DFT results

[DFT (PBE)] Zn3SSeTe [Imm2, No. 44]: calculated direct band gap = 0.978 eV
[PBE0@PBE] W3MoSe4Te4 [Pmm2, No. 25], under uniaxial strain of +2% in the [001] direction: calculated direct band gap = 1.883 eV
[HSE06 hybrid DFT] rhombohedral BiFeO3, +1.5% biaxial strain parallel to (0001): calculated direct band gap = 3.247 eV, maximum local spin moment = 4.124 Bohr magnetons; vs experiment: unstrained BiFeO3 (perovskite, R3c): ordered moment 3.7 μB (for Fe, neutron diffraction)
[PBE0@PBE] In2TeSe [P3m1, No. 156]: calculated direct band gap = 1.368 eV